Relaxed structures from a DFT study of the reaction GeCl3* + H* → GeCl2* + HCl(g) (elimination from an adsorbed fragment; the group's Cl leaves with the other site's H, and its Ge atom bonds to that site) at two bonded surface atoms (Ge-GeCl3 and Ge-H) on otherwise H-covered Si(110)

They can include metastable forms, forms that only their symmetry keeps from distorting, and reference structures, such as a clean host or a free molecule. Many lattices were held, and may come from another functional. Learned potentials proposed many of the starting structures, and made any amorphous part.

A slab (3 Cl, 3 Ge, 23 H and 58 Si atoms), relaxed in r2SCAN+rVV10 with the first 24 atoms held:
87
Lattice="11.5311 0 0 0 10.8716 0 0 0 25" pbc="T T F"
H 0 0.499 6
H 3.844 0.499 6
H 7.687 0.499 6
H 1.922 3.578 6
H 5.766 3.578 6
H 9.609 3.578 6
H 0 5.934 6
H 3.844 5.934 6
H 7.687 5.934 6
H 1.922 9.014 6
H 5.766 9.014 6
H 9.609 9.014 6
Si 0 1.359 7.217
Si 3.844 1.359 7.217
Si 7.687 1.359 7.217
Si 1.922 2.718 7.217
Si 5.766 2.718 7.217
Si 9.609 2.718 7.217
Si 0 6.795 7.217
Si 3.844 6.795 7.217
Si 7.687 6.795 7.217
Si 1.922 8.154 7.217
Si 5.766 8.154 7.217
Si 9.609 8.154 7.217
Si 3.847 0.001 9.129
Si 7.684 0.001 9.129
Si 1.924 4.077 9.128
Si 5.766 4.074 9.141
Si 9.608 4.076 9.126
Si 0 5.43 9.125
Si 3.846 5.433 9.125
Si 7.687 5.432 9.123
Si 1.923 9.515 9.126
Si 5.765 9.513 9.131
Si 9.608 9.517 9.125
Si 0.001 10.87 9.125
Si 0.002 1.362 11.036
Si 7.684 1.359 11.049
Si 1.924 2.715 11.044
Si 9.609 2.714 11.04
Si 3.845 6.795 11.036
Si 7.689 6.797 11.03
Si 11.528 6.789 11.04
Si 1.918 8.147 11.036
Si 5.768 8.152 11.049
Si 9.612 8.154 11.037
Si 3.848 1.358 11.051
Si 5.766 2.721 11.079
Si 1.913 9.509 12.948
Si 3.847 10.842 12.945
Si 0.003 0.009 12.952
Si 1.918 4.071 12.961
Si 5.77 4.124 12.992
Si 9.612 4.068 12.957
Si -0.001 5.435 12.961
Si 3.828 5.447 12.959
Si 7.708 5.45 12.95
Si 5.77 9.486 12.988
Si 9.618 9.519 12.95
Si 7.685 10.862 12.959
Ge 3.784 1.314 14.916
Si 7.745 1.322 14.894
Si 11.525 1.363 14.871
Si 1.882 2.733 14.889
Ge 5.79 2.684 14.925
Si 9.62 2.713 14.876
Si 0.001 6.807 14.868
Si 3.818 6.804 14.866
Si 7.724 6.805 14.858
Si 5.771 8.106 14.905
Si 1.913 8.158 14.861
Si 9.624 8.163 14.859
H 3.733 5.893 16.042
H 7.816 5.889 16.029
H 3.798 0.391 16.141
H 7.738 0.421 16.08
H 11.527 0.488 16.081
H 1.875 3.613 16.091
H 9.625 3.594 16.079
H 11.528 5.94 16.084
H 1.911 9.033 16.072
H 5.774 8.984 16.113
H 9.622 9.033 16.073
Ge 5.792 3.546 17.263
Cl 5.805 5.598 17.949
Cl 4.059 2.726 18.269
Cl 7.492 2.681 18.287

A slab (3 Cl, 3 Ge, 23 H and 58 Si atoms), relaxed in r2SCAN+rVV10 with the first 24 atoms held:
87
Lattice="11.5311 0 0 0 10.8716 0 0 0 25" pbc="T T F"
H 0 0.499 6
H 3.844 0.499 6
H 7.687 0.499 6
H 1.922 3.578 6
H 5.766 3.578 6
H 9.609 3.578 6
H 0 5.934 6
H 3.844 5.934 6
H 7.687 5.934 6
H 1.922 9.014 6
H 5.766 9.014 6
H 9.609 9.014 6
Si 0 1.359 7.217
Si 3.844 1.359 7.217
Si 7.687 1.359 7.217
Si 1.922 2.718 7.217
Si 5.766 2.718 7.217
Si 9.609 2.718 7.217
Si 0 6.795 7.217
Si 3.844 6.795 7.217
Si 7.687 6.795 7.217
Si 1.922 8.154 7.217
Si 5.766 8.154 7.217
Si 9.609 8.154 7.217
Si 0.003 0.004 9.125
Si 3.847 0.009 9.145
Si 7.683 0.006 9.126
Si 1.926 4.072 9.125
Si 5.762 4.067 9.147
Si 9.606 4.073 9.124
Si 3.845 5.43 9.128
Si 7.685 5.428 9.126
Si 11.529 5.42 9.118
Si 1.924 9.519 9.126
Si 5.764 9.518 9.125
Si 9.611 9.526 9.119
Si 0.001 1.36 11.045
Si 7.686 1.366 11.043
Si 1.924 2.716 11.044
Si 9.611 2.719 11.043
Si 3.842 6.796 11.038
Si 7.699 6.812 11.023
Si 11.521 6.782 11.023
Si 1.907 8.13 11.018
Si 5.766 8.147 11.029
Si 9.619 8.159 11.022
Si 3.843 1.353 11.094
Si 5.766 2.728 11.1
Si 1.923 4.1 12.937
Si 1.879 9.449 12.948
Si 9.616 9.497 12.949
Si 7.693 10.846 12.928
Si 9.613 4.084 12.957
Si 5.796 4.188 12.975
Si 11.529 5.449 12.955
Si 3.836 5.479 12.983
Si 7.729 5.492 12.956
Si 5.776 9.478 12.958
Si 3.808 10.756 12.956
Si 11.529 10.864 12.956
Si 7.738 1.311 14.839
Ge 5.804 2.691 14.832
Si 1.874 2.752 14.84
Ge 3.766 1.313 14.859
Si 11.525 1.369 14.86
Si 9.607 2.707 14.857
Si 3.844 6.825 14.914
Si 7.705 6.82 14.889
Si 11.526 6.794 14.882
Si 1.906 8.141 14.895
Si 5.779 8.151 14.89
Si 9.622 8.159 14.88
H 7.744 0.434 16.042
H 1.88 3.627 16.044
H 0.009 0.516 16.084
H 9.585 3.559 16.084
H 3.85 5.911 16.095
H 7.712 5.906 16.071
H 11.504 5.902 16.081
H 1.876 9.071 16.061
H 5.809 9.086 16.052
H 9.641 9.054 16.076
Ge 4.796 2.007 16.993
Cl 5.942 0.666 18.302
Cl 3.594 3.176 18.365
H 4.646 9.515 18.412
Cl 4.013 8.392 18.476

A slab (3 Cl, 3 Ge, 23 H and 58 Si atoms), relaxed in r2SCAN+rVV10 with the first 24 atoms held:
87
Lattice="11.5311 0 0 0 10.8716 0 0 0 25" pbc="T T F"
H 0 0.499 6
H 3.844 0.499 6
H 7.687 0.499 6
H 1.922 3.578 6
H 5.766 3.578 6
H 9.609 3.578 6
H 0 5.934 6
H 3.844 5.934 6
H 7.687 5.934 6
H 1.922 9.014 6
H 5.766 9.014 6
H 9.609 9.014 6
Si 0 1.359 7.217
Si 3.844 1.359 7.217
Si 7.687 1.359 7.217
Si 1.922 2.718 7.217
Si 5.766 2.718 7.217
Si 9.609 2.718 7.217
Si 0 6.795 7.217
Si 3.844 6.795 7.217
Si 7.687 6.795 7.217
Si 1.922 8.154 7.217
Si 5.766 8.154 7.217
Si 9.609 8.154 7.217
Si 0.004 0.004 9.125
Si 3.847 0.01 9.146
Si 7.683 0.006 9.125
Si 1.927 4.072 9.125
Si 5.762 4.068 9.146
Si 9.607 4.074 9.124
Si 3.846 5.43 9.128
Si 7.686 5.429 9.126
Si 11.53 5.421 9.118
Si 1.925 9.519 9.126
Si 5.764 9.518 9.125
Si 9.611 9.527 9.119
Si 0.002 1.361 11.045
Si 7.687 1.367 11.042
Si 1.925 2.717 11.045
Si 9.611 2.719 11.043
Si 3.843 6.796 11.039
Si 7.701 6.813 11.023
Si 11.522 6.783 11.022
Si 1.909 8.131 11.018
Si 5.767 8.148 11.03
Si 9.62 8.16 11.021
Si 3.844 1.354 11.096
Si 5.766 2.729 11.099
Si 1.923 4.102 12.937
Si 1.88 9.45 12.948
Si 9.616 9.497 12.949
Si 7.694 10.847 12.926
Si 9.614 4.082 12.958
Si 5.798 4.19 12.972
Si 11.529 5.449 12.953
Si 3.837 5.48 12.985
Si 7.731 5.493 12.956
Si 5.778 9.48 12.958
Si 3.81 10.758 12.96
Si 11.53 10.864 12.955
Ge 3.782 1.338 14.847
Si 7.737 1.313 14.834
Ge 5.82 2.716 14.842
Si 1.873 2.754 14.841
Si 11.529 1.365 14.859
Si 9.611 2.704 14.858
Si 3.844 6.828 14.915
Si 7.703 6.822 14.889
Si 11.524 6.792 14.88
Si 1.904 8.14 14.893
Si 5.779 8.154 14.89
Si 9.622 8.158 14.879
H 7.739 0.435 16.036
H 1.873 3.629 16.046
H 0.018 0.511 16.084
H 9.588 3.556 16.084
H 3.852 5.917 16.099
H 7.704 5.912 16.075
H 11.502 5.9 16.077
H 1.868 9.071 16.059
H 5.81 9.083 16.056
H 9.643 9.053 16.075
Ge 4.803 2.037 16.988
Cl 5.99 0.764 18.328
Cl 3.647 3.277 18.334
H 4.642 9.693 18.427
Cl 3.917 8.625 18.469

A slab (3 Cl, 3 Ge, 23 H and 58 Si atoms), relaxed in r2SCAN+rVV10 with the first 24 atoms held:
87
Lattice="11.5311 0 0 0 10.8716 0 0 0 25" pbc="T T F"
H 0 0.499 6
H 3.844 0.499 6
H 7.687 0.499 6
H 1.922 3.578 6
H 5.766 3.578 6
H 9.609 3.578 6
H 0 5.934 6
H 3.844 5.934 6
H 7.687 5.934 6
H 1.922 9.014 6
H 5.766 9.014 6
H 9.609 9.014 6
Si 0 1.359 7.217
Si 3.844 1.359 7.217
Si 7.687 1.359 7.217
Si 1.922 2.718 7.217
Si 5.766 2.718 7.217
Si 9.609 2.718 7.217
Si 0 6.795 7.217
Si 3.844 6.795 7.217
Si 7.687 6.795 7.217
Si 1.922 8.154 7.217
Si 5.766 8.154 7.217
Si 9.609 8.154 7.217
Si 3.847 0.001 9.128
Si 7.683 0.001 9.128
Si 1.924 4.077 9.127
Si 5.765 4.074 9.142
Si 9.608 4.076 9.127
Si 0 5.43 9.125
Si 3.845 5.433 9.126
Si 7.687 5.431 9.122
Si 1.923 9.515 9.127
Si 5.765 9.512 9.131
Si 9.608 9.517 9.125
Si 0.001 10.87 9.125
Si 0.003 1.362 11.036
Si 7.685 1.359 11.048
Si 1.925 2.715 11.042
Si 9.61 2.713 11.042
Si 3.844 6.795 11.038
Si 7.689 6.796 11.029
Si 11.527 6.79 11.04
Si 1.917 8.146 11.036
Si 5.767 8.15 11.049
Si 9.61 8.153 11.035
Si 3.847 1.356 11.051
Si 5.765 2.72 11.08
Si 7.707 5.449 12.948
Si 9.619 9.518 12.947
Si 3.846 10.839 12.946
Si 0.003 0.008 12.951
Si 1.916 4.072 12.957
Si 5.768 4.123 12.994
Si 9.61 4.067 12.961
Si 3.827 5.446 12.961
Si 11.528 5.435 12.961
Si 1.913 9.506 12.95
Si 5.771 9.484 12.988
Si 7.685 10.86 12.955
Ge 3.777 1.318 14.913
Si 7.74 1.317 14.891
Si 11.52 1.361 14.869
Si 1.873 2.735 14.883
Ge 5.786 2.68 14.924
Si 9.613 2.71 14.881
Si 0.004 6.806 14.869
Si 3.824 6.801 14.872
Si 7.731 6.804 14.852
Si 5.776 8.103 14.905
Si 1.917 8.154 14.865
Si 9.628 8.165 14.856
H 7.83 5.887 16.02
H 3.79 0.402 16.144
H 7.736 0.414 16.075
H 11.529 0.485 16.078
H 1.854 3.621 16.08
H 9.612 3.584 16.091
H 0 5.938 16.086
H 3.752 5.89 16.051
H 1.913 9.031 16.074
H 5.779 8.981 16.114
H 9.62 9.035 16.07
Ge 5.747 3.529 17.268
Cl 5.902 5.574 17.955
Cl 3.921 2.861 18.219
Cl 7.331 2.518 18.344

A slab (3 Cl, 3 Ge, 23 H and 58 Si atoms), relaxed in r2SCAN+rVV10 with the first 24 atoms held:
87
Lattice="11.5311 0 0 0 10.8716 0 0 0 25" pbc="T T F"
H 0 0.499 6
H 3.844 0.499 6
H 7.687 0.499 6
H 1.922 3.578 6
H 5.766 3.578 6
H 9.609 3.578 6
H 0 5.934 6
H 3.844 5.934 6
H 7.687 5.934 6
H 1.922 9.014 6
H 5.766 9.014 6
H 9.609 9.014 6
Si 0 1.359 7.217
Si 3.844 1.359 7.217
Si 7.687 1.359 7.217
Si 1.922 2.718 7.217
Si 5.766 2.718 7.217
Si 9.609 2.718 7.217
Si 0 6.795 7.217
Si 3.844 6.795 7.217
Si 7.687 6.795 7.217
Si 1.922 8.154 7.217
Si 5.766 8.154 7.217
Si 9.609 8.154 7.217
Si 0.001 -0.001 9.126
Si 3.846 0.004 9.129
Si 7.684 0.002 9.127
Si 1.924 4.078 9.126
Si 5.765 4.072 9.147
Si 9.608 4.078 9.123
Si 0 5.429 9.121
Si 3.846 5.432 9.127
Si 7.686 5.431 9.126
Si 1.924 9.514 9.128
Si 5.765 9.514 9.127
Si 9.608 9.516 9.126
Si 0.001 1.365 11.038
Si 3.842 1.366 11.047
Si 7.689 1.367 11.042
Si 1.921 2.724 11.044
Si 9.611 2.723 11.04
Si 3.847 6.789 11.043
Si 7.686 6.791 11.038
Si 11.529 6.785 11.035
Si 1.918 8.139 11.034
Si 5.766 8.149 11.039
Si 9.612 8.144 11.033
Si 5.766 2.724 11.093
Si 1.91 9.496 12.946
Si 9.622 9.501 12.946
Si 3.832 10.841 12.928
Si 0.002 10.87 12.946
Si 7.7 10.852 12.931
Si 1.919 4.083 12.963
Si 5.77 4.117 13.023
Si 9.609 4.078 12.96
Si 11.529 5.441 12.963
Si 3.834 5.452 12.98
Si 7.7 5.455 12.973
Si 5.768 9.512 12.95
Ge 3.765 1.299 14.9
Si 7.765 1.292 14.866
Si 11.525 1.356 14.859
Ge 5.797 2.626 14.931
Si 1.876 2.732 14.876
Si 9.621 2.706 14.862
Si 3.842 6.835 14.874
Si 7.692 6.835 14.869
Si 11.53 6.807 14.875
Si 1.913 8.157 14.872
Si 5.768 8.169 14.87
Si 9.619 8.161 14.87
H 3.743 0.386 16.133
H 7.794 0.402 16.06
H 11.527 0.488 16.074
H 1.864 3.597 16.089
H 9.617 3.569 16.079
H 11.528 5.931 16.085
H 3.847 5.954 16.076
H 7.689 5.954 16.071
H 1.906 9.045 16.073
H 9.627 9.047 16.073
H 5.769 9.057 16.072
Ge 5.801 3.195 17.331
Cl 4.047 4.145 18.156
Cl 7.481 4.228 18.206
Cl 5.831 1.254 18.292

A slab (3 Cl, 3 Ge, 23 H and 58 Si atoms), relaxed in r2SCAN+rVV10 with the first 24 atoms held:
87
Lattice="11.5311 0 0 0 10.8716 0 0 0 25" pbc="T T F"
H 0 0.499 6
H 3.844 0.499 6
H 7.687 0.499 6
H 1.922 3.578 6
H 5.766 3.578 6
H 9.609 3.578 6
H 0 5.934 6
H 3.844 5.934 6
H 7.687 5.934 6
H 1.922 9.014 6
H 5.766 9.014 6
H 9.609 9.014 6
Si 0 1.359 7.217
Si 3.844 1.359 7.217
Si 7.687 1.359 7.217
Si 1.922 2.718 7.217
Si 5.766 2.718 7.217
Si 9.609 2.718 7.217
Si 0 6.795 7.217
Si 3.844 6.795 7.217
Si 7.687 6.795 7.217
Si 1.922 8.154 7.217
Si 5.766 8.154 7.217
Si 9.609 8.154 7.217
Si 0 0 9.128
Si 3.843 0.004 9.139
Si 1.924 4.072 9.129
Si 5.765 4.083 9.12
Si 9.614 4.08 9.128
Si 0.008 5.435 9.129
Si 3.84 5.435 9.127
Si 7.69 5.434 9.128
Si 1.922 9.516 9.129
Si 5.762 9.514 9.127
Si 9.611 9.513 9.127
Si 7.686 10.867 9.121
Si 0.004 1.354 11.048
Si 7.691 1.361 11.03
Si 1.924 2.716 11.048
Si 5.76 2.712 11.028
Si 9.615 2.714 11.04
Si 3.836 6.801 11.039
Si 7.684 6.797 11.042
Si 9.617 8.14 11.035
Si 5.759 8.153 11.043
Si 3.841 1.351 11.077
Si 0.009 6.789 11.052
Si 1.924 8.169 11.053
Si 5.747 4.134 12.912
Si 7.702 10.829 12.911
Si 3.864 0.036 13.034
Si 1.919 4.055 12.976
Si 9.61 4.066 12.961
Si 0.005 5.425 12.97
Si 7.701 5.437 12.965
Si 3.811 5.457 12.963
Si 1.938 9.528 12.982
Si 5.757 9.512 12.959
Si 9.63 9.487 12.953
Si 0.003 10.869 12.969
Ge 5.654 2.462 14.609
Si 7.728 1.297 14.828
Si 11.528 1.369 14.873
Si 1.934 2.684 14.879
Si 9.6 2.696 14.868
Si 0.006 6.794 14.878
Si 3.845 6.824 14.876
Si 7.682 6.803 14.87
Si 9.614 8.132 14.875
Si 1.915 8.154 14.889
Si 5.772 8.156 14.872
Ge 3.709 1.082 15.277
H 7.647 0.419 16.028
H 11.517 0.49 16.082
H 1.827 3.592 16.061
H 9.548 3.555 16.089
H 0.005 5.925 16.092
H 3.856 5.932 16.074
H 7.666 5.918 16.081
H 1.899 9.017 16.107
H 5.797 9.026 16.083
H 9.604 9.016 16.08
Ge 5.692 3.38 16.952
H 3.921 10.657 17.244
Cl 3.997 3.881 18.176
Cl 6.999 2.38 18.341
Cl 3.991 9.949 18.352

A slab (3 Cl, 3 Ge, 23 H and 58 Si atoms), relaxed in r2SCAN+rVV10 with the first 24 atoms held:
87
Lattice="11.5311 0 0 0 10.8716 0 0 0 25" pbc="T T F"
H 0 0.499 6
H 3.844 0.499 6
H 7.687 0.499 6
H 1.922 3.578 6
H 5.766 3.578 6
H 9.609 3.578 6
H 0 5.934 6
H 3.844 5.934 6
H 7.687 5.934 6
H 1.922 9.014 6
H 5.766 9.014 6
H 9.609 9.014 6
Si 0 1.359 7.217
Si 3.844 1.359 7.217
Si 7.687 1.359 7.217
Si 1.922 2.718 7.217
Si 5.766 2.718 7.217
Si 9.609 2.718 7.217
Si 0 6.795 7.217
Si 3.844 6.795 7.217
Si 7.687 6.795 7.217
Si 1.922 8.154 7.217
Si 5.766 8.154 7.217
Si 9.609 8.154 7.217
Si 0.002 0.004 9.125
Si 3.846 0.008 9.143
Si 7.682 0.006 9.125
Si 1.926 4.072 9.124
Si 5.762 4.067 9.148
Si 9.607 4.073 9.125
Si 3.845 5.429 9.128
Si 7.685 5.428 9.126
Si 11.529 5.421 9.118
Si 1.923 9.518 9.125
Si 5.764 9.517 9.125
Si 9.61 9.526 9.119
Si 0 1.359 11.045
Si 7.685 1.366 11.042
Si 1.923 2.715 11.042
Si 9.609 2.718 11.044
Si 3.841 6.795 11.038
Si 7.699 6.81 11.023
Si 11.519 6.782 11.023
Si 1.906 8.129 11.017
Si 5.765 8.145 11.029
Si 9.618 8.159 11.022
Si 3.841 1.352 11.091
Si 5.764 2.727 11.1
Si 1.92 4.102 12.933
Si 1.876 9.447 12.946
Si 3.806 10.751 12.949
Si 7.691 10.844 12.925
Si 9.611 4.08 12.959
Si 5.793 4.187 12.975
Si 11.525 5.447 12.953
Si 3.833 5.48 12.983
Si 7.726 5.49 12.957
Si 5.774 9.476 12.956
Si 9.614 9.495 12.951
Si 11.527 10.863 12.956
Ge 3.773 1.325 14.835
Si 7.734 1.307 14.836
Ge 5.811 2.703 14.842
Si 1.874 2.754 14.834
Si 11.529 1.367 14.861
Si 9.607 2.7 14.859
Si 3.839 6.826 14.915
Si 7.699 6.819 14.888
Si 11.521 6.79 14.88
Si 1.9 8.139 14.892
Si 5.774 8.151 14.889
Si 9.619 8.155 14.88
H 7.739 0.425 16.036
H 1.886 3.629 16.039
H 0.023 0.513 16.086
H 9.582 3.55 16.086
H 3.846 5.913 16.097
H 7.7 5.913 16.077
H 11.503 5.9 16.079
H 9.638 9.048 16.077
H 1.864 9.07 16.057
H 5.805 9.081 16.055
Ge 4.778 1.998 16.982
Cl 5.949 0.686 18.3
Cl 3.592 3.184 18.351
H 4.597 9.627 18.397
Cl 3.906 8.537 18.46

A slab (2 Cl, 3 Ge, 22 H and 58 Si atoms), relaxed in r2SCAN+rVV10 with the first 24 atoms held:
85
Lattice="11.5311 0 0 0 10.8716 0 0 0 25" pbc="T T F"
H 0 0.499 6
H 3.844 0.499 6
H 7.687 0.499 6
H 1.922 3.578 6
H 5.766 3.578 6
H 9.609 3.578 6
H 0 5.934 6
H 3.844 5.934 6
H 7.687 5.934 6
H 1.922 9.014 6
H 5.766 9.014 6
H 9.609 9.014 6
Si 0 1.359 7.217
Si 3.844 1.359 7.217
Si 7.687 1.359 7.217
Si 1.922 2.718 7.217
Si 5.766 2.718 7.217
Si 9.609 2.718 7.217
Si 0 6.795 7.217
Si 3.844 6.795 7.217
Si 7.687 6.795 7.217
Si 1.922 8.154 7.217
Si 5.766 8.154 7.217
Si 9.609 8.154 7.217
Si 0.003 0.003 9.124
Si 3.847 0.009 9.145
Si 7.683 0.004 9.125
Si 1.927 4.072 9.125
Si 5.763 4.067 9.147
Si 9.606 4.073 9.124
Si 3.846 5.43 9.127
Si 7.685 5.429 9.126
Si 11.53 5.421 9.118
Si 1.925 9.519 9.126
Si 5.764 9.517 9.127
Si 9.611 9.526 9.118
Si 0.001 1.358 11.043
Si 7.687 1.363 11.042
Si 1.924 2.712 11.042
Si 9.61 2.718 11.043
Si 3.843 6.797 11.036
Si 7.701 6.814 11.022
Si 11.521 6.785 11.022
Si 1.909 8.132 11.021
Si 5.767 8.149 11.036
Si 9.62 8.161 11.022
Si 3.844 1.351 11.096
Si 5.768 2.725 11.098
Si 1.918 4.096 12.933
Si 7.694 10.85 12.932
Si 9.614 4.082 12.957
Si 5.801 4.181 12.971
Si 11.528 5.448 12.951
Si 3.837 5.463 12.967
Si 7.728 5.492 12.953
Si 1.882 9.453 12.952
Si 5.777 9.481 12.967
Si 9.615 9.498 12.95
Si 3.812 10.762 12.965
Si 11.529 10.864 12.957
Si 7.734 1.319 14.839
Ge 3.792 1.351 14.844
Si 1.876 2.755 14.84
Si 0 1.368 14.859
Ge 5.824 2.734 14.864
Si 9.612 2.705 14.858
Si 3.842 6.806 14.891
Si 7.703 6.818 14.888
Si 11.522 6.79 14.88
Si 1.909 8.128 14.887
Si 5.771 8.141 14.893
Si 9.621 8.158 14.879
H 7.742 0.437 16.038
H 1.876 3.634 16.042
H 0.019 0.513 16.084
H 9.594 3.56 16.082
H 3.845 5.905 16.084
H 7.711 5.905 16.072
H 11.501 5.898 16.078
H 1.903 9.042 16.07
H 5.768 9.044 16.084
H 9.641 9.05 16.076
Ge 4.801 2.019 17
Cl 5.993 0.779 18.318
Cl 3.635 3.268 18.335
